Simulation summary

Cr₂(PO₄)₃ (R3̄c)
functional: HSE06
maximum absolute local magnetic moment on Cr (atomic-sphere integration): 1.63 μ_B
maximum absolute local magnetic moment on O (atomic-sphere integration): 0.21 μ_B

BaCa4Rh2 (Ima2)
functional: r2SCAN
theoretical VBM–CBM gap: 0.00 eV

Rb₄CaU₃S₁₂ (Im3̄m)
functional: HSE06
theoretical band gap including spin-orbit coupling: 0.82 eV

Y3Ni2In3 (P-62m)
functional: r2SCAN
width of the energy range where the principal components of Re ε differ in sign: 0.00 eV
⟨ε2^inter⟩ (800–2500 nm): 35

Cu₂RhSe₂S (C2/m)
functional: HSE06
theoretical VBM–CBM gap: 0.00 eV

Ra₂LaCu₂CoO₇ (Pmmm)
functional: r2SCAN+U
Co 3d orbital occupancy per atom: 7.1
occupied Co 3d band centre relative to the VBM: -3.63 eV
O 2p orbital occupancy per atom: 5.1
occupied O 2p band centre relative to the VBM: -2.36 eV

BiSnSbO₆ (P312)
functional: r2SCAN
volume: 13.7 Å³/atom

Hf₄CoGa (P4/mcc)
functional: r2SCAN
volume: 18.8 Å³/atom

Fe5Co2 (R-3m)
functional: r2SCAN
ωp: 6.19 eV
Fermi velocity vF (rms): 7.82 ×10⁵ m/s
λ × ρ0: 11.7 ×10⁻¹⁶ Ω m²
lowest plasma frequency ωp: 5.99 eV
maximum plasma frequency: 6.30 eV
ρλ along the most favorable axis: 11.1 ×10⁻¹⁶ Ω m²

BaPt₆Sb₄ (I4̄2m)
functional: r2SCAN
magnitude of the Sb quadrupole coupling constant: 176 MHz
highest pure quadrupole resonance frequency of antimony: 49.4 MHz

Ta₃Mn₂Ru (P4/mmm)
functional: r2SCAN
unscreened Drude plasma energy: 4.03 eV
lowest of the three principal unscreened plasma energies: 3.37 eV
lowest volume plasmon energy Ep: 17.02 eV
solar absorptance at zero transmittance: 45 %
visible light transmittance of a 10 nm film: 13 %
width of the energy range where the principal components of Re ε differ in sign: 0.00 eV

Mg4Au3Ge (P4/mmm)
functional: r2SCAN
ρλ figure of merit along the worst transport axis: 11.8 ×10⁻¹⁶ Ω m²